Crystal, Space group, Case, Theory, Remark, Maximum zone-center phonon frequency (no LO-TO splitting) [cm-1]
spinel zinc thiochromite, Fd3̄m, -1.5% uniaxial strain along [001], GGA-PBE, without LO-TO splitting, 369
BiSbSeTe₂, -, free-standing 2D crystal, PET-OMat-S (machine-learned potential), without LO-TO splitting, 175
Sn₃SiGe₄, P3m1, -0.5% biaxial strain in the (11-20) plane, GFN1-xTB (tight binding), without LO-TO splitting, 290
MgSn₃O₄, Cm, -, r²SCAN+rVV10, without LO-TO splitting, 597
CaHfPt₁₀, P6/mmm, -, PET-OMat-S (machine-learned potential), without LO-TO splitting, 257
Cu2MgSiSe4, P-3m1, -, MACE-MPA-0 (machine-learned potential), without LO-TO splitting, 326
Ru2P, Fm-3m, -, r²SCAN, without LO-TO splitting, 358
Hf2SnSiO8, Imm2, -, MACE-MPA-0 (machine-learned potential), without LO-TO splitting, 813